Calculated properties

an S vacancy near the interface of amorphous SiO2 on monolayer MoS2, 1.5 Å into the monolayer MoS2 from interface 1, at a site bonded to 3 Mo
functional: HSE06+D3(BJ)
remark: one site in one model; this method missed its lab check
A_iso(95Mo) of the atom with the highest spin population, q = +1: -25.7 MHz